Calculated properties

tetragonal MgF₂, rhodium atom occupying a magnesium lattice site (Rh_Mg) / DFT-r2SCAN / d_min(Rh–F), q = +2 1.90 angstrom / Rh off-site displacement, q = +2 0.02 angstrom / d_min(Rh–F), q = +1 1.98 angstrom / Rh off-site displacement, q = +1 0.01 angstrom / d_min(Rh–F), q = 0 2.05 angstrom / Rh off-site displacement, q = 0 0.01 angstrom